DFT results

crystal & symmetry & system & theory & remark & result \\
\hline
SnSeTe & #62 & - & DFT-LDA & - & average DOS within approximately ±0.4 eV of the Fermi level 0.284 states/eV per atom \\
ZrTiV4Ge4 & #83 & - & r²SCAN+rVV10 & - & average DOS within approximately ±0.4 eV of the Fermi level 0.543 states/eV per atom \\
MnFe3Se4 & #111 & - & rev-vdW-DF2 & - & average DOS within approximately ±0.4 eV of the Fermi level 1.009 states/eV per atom; near-E_F spin polarization -27.79 %; maximum local spin moment 2.171 μB \\
RuIr5 & #65 & neutral missing Ir atom (VIr) (site 1 of 3), supercell of 36 atoms & HSE06 hybrid DFT & - & average DOS within approximately ±0.4 eV of the Fermi level 0.739 states/eV per atom \\
Be12Au & #139 & Pd on the Au site (PdAu), 1/4 substitution & r²SCAN+SOC & - & average DOS within approximately ±0.4 eV of the Fermi level 0.205 states/eV per atom \\
TaWSSe3 & Cm & Nb substituting for Ta (next to 1 S and 5 Se), 1 in 4 & vdW-DF & - & average DOS within approximately ±0.4 eV of the Fermi level 0.382 states/eV per atom \\
ZrGa2-type TiAl2 & - & Ag on the Ti site (AgTi), 12.5% Ag-doped & r²SCAN+D3(BJ)-ATM & - & average DOS within approximately ±0.4 eV of the Fermi level 0.427 states/eV per atom \\
NbPd9Ag2 & #123 & In on the Pd site (InPd) (site 1 of 4), 1/18 substitution & DFT (PBEsol) & - & average DOS within approximately ±0.4 eV of the Fermi level 0.862 states/eV per atom \\
CaPd2SiP & #107 & neutral Si-on-Pd antisite defect (SiPd), supercell of 25 atoms & TM & - & average DOS within approximately ±0.4 eV of the Fermi level 0.364 states/eV per atom \\
In4GeS3 & #139 & neutral missing In atom (VIn) (next to 1 Ge and 5 S), supercell of 32 atoms & DFT (PBEsol) & - & average DOS within approximately ±0.4 eV of the Fermi level 0.220 states/eV per atom \\
Sr2CuS2O & #71 & - & MS-PBEl & - & average DOS within approximately ±0.4 eV of the Fermi level 0.134 states/eV per atom \\
MgY3Sc3Se8 & #166 & neutral missing Y atom (VY), supercell of 30 atoms & r2SCAN meta-GGA & - & average DOS within approximately ±0.4 eV of the Fermi level 0.280 states/eV per atom \\
purple gold (AuAl2) & - & W on the Al site (WAl), 1/16 substitution & N12 & - & average DOS within approximately ±0.4 eV of the Fermi level 0.272 states/eV per atom \\
Pt2NiAl3 & #160 & neutral Al self-interstitial (Al_i), supercell of 24 atoms & DFT (PBEsol) & - & average DOS within approximately ±0.4 eV of the Fermi level 0.419 states/eV per atom \\
Hf3Nb4C2N5 & #8 & - & DFT (PBEsol) & - & average DOS within approximately ±0.4 eV of the Fermi level 0.339 states/eV per atom \\
MnReIr8 & #83 & - & HSE06 hybrid DFT & - & average DOS within approximately ±0.4 eV of the Fermi level 0.568 states/eV per atom; near-E_F spin polarization 2.42 %; highest phonon frequency at q = 0 for the cell used in the calculation 238.3 cm^-1; maximum local spin moment 4.151 μB \\
Mn3TeO8 & #12 & - & r2SCAN meta-GGA & not the ground state & average DOS within approximately ±0.4 eV of the Fermi level 0.142 states/eV per atom; near-E_F spin polarization 97.60 %; maximum local spin moment 3.370 μB \\
Zr2V3Ir & #166 & Mn on the vanadium site (Mn_V), 1/12 substitution & r2SCAN meta-GGA & doubtful: the average over energy may be far from the value at the Fermi level itself, and can even change the other way & average DOS within approximately ±0.4 eV of the Fermi level 0.777 states/eV per atom \\
ZrTi4Pt3Si8 & #6 & - & SG4 & - & average DOS within approximately ±0.4 eV of the Fermi level 0.541 states/eV per atom \\
Sr2IrPtGa4 & #6 & - & r2SCAN meta-GGA & - & average DOS within approximately ±0.4 eV of the Fermi level 0.436 states/eV per atom \\
Cr2CoC & #62 & - & DFT-LDA & - & average DOS within approximately ±0.4 eV of the Fermi level 0.955 states/eV per atom \\
In2Al2NAs3 & #25 & - & vdW-DF & - & average DOS within approximately ±0.4 eV of the Fermi level 0.059 states/eV per atom \\
Pt2Si & #189 & Cr on the Si site (CrSi) (site 1 of 2), 11.1% Cr-doped & HSE06 hybrid DFT & - & average DOS within approximately ±0.4 eV of the Fermi level 0.209 states/eV per atom; near-E_F spin polarization 9.87 %; total spin moment m_s of the cell 3.2 μB; maximum local spin moment 3.114 μB \\
Ca3Pd2Ag & P4/mmm & Mg substituting for Ag, 1 in 4 & N12 & - & average DOS within approximately ±0.4 eV of the Fermi level 0.433 states/eV per atom \\
Nb4O5 & P42/nmc & Hf substituting for Nb, 1 in 16 & HSEsol & - & average DOS within approximately ±0.4 eV of the Fermi level 0.183 states/eV per atom \\
Ba2PdZn3Ga4 & #115 & neutral missing Ba atom (VBa), supercell of 30 atoms & BEEF-vdW & - & average DOS within approximately ±0.4 eV of the Fermi level 0.470 states/eV per atom \\
V5W3Pd4 & #107 & - & HSE06 hybrid DFT & - & average DOS within approximately ±0.4 eV of the Fermi level 0.497 states/eV per atom; enthalpy of mixing ΔH_mix from the P4/nmm end members V2Pd and W2Pd 22.74 meV atom⁻¹ \\
HfSTe & #11 & neutral interstitial Cu atom (Cu_i), supercell of 24 atoms & rVV10 & - & average DOS within approximately ±0.4 eV of the Fermi level 0.268 states/eV per atom \\
V4Mo5 & #12 & neutral missing Mo atom (Va_Mo) (site 2 of 3), supercell of 36 atoms & DFT (PBEsol) & - & average DOS within approximately ±0.4 eV of the Fermi level 0.793 states/eV per atom \\
La9In3N2 & #164 & Pb on the In site (PbIn) (site 2 of 2), 1/6 substitution & HSE06 hybrid DFT & - & average DOS within approximately ±0.4 eV of the Fermi level 0.613 states/eV per atom \\
Ti3ZnC2 MAX phase & - & neutral missing C atom (VC), supercell of 48 atoms & HISS & - & average DOS within approximately ±0.4 eV of the Fermi level 0.297 states/eV per atom \\
Fe2P-type Pt2Ge & - & Mg on the Ge site (MgGe) (site 1 of 2), 11.1% Mg-doped & HSE06 hybrid DFT & - & average DOS within approximately ±0.4 eV of the Fermi level 0.233 states/eV per atom \\